Simulation summary

Compound, Space group, System, Functional, Computed energy gap [eV]
ZrGeO4, Cmmm, -0.75% uniaxial strain along [100], PBEsol, 1.40
GaCl2I, "C2/m, monoclinic", -, HSE06+D3, 4.15
BaSnSSe, "Pmm2, orthorhombic", -, LMBJ, 0.78
Cs4BeSb2, "R-3m, rhombohedral", on the lattice of Cs4BeAs2, DD-RSH-CAM, 2.55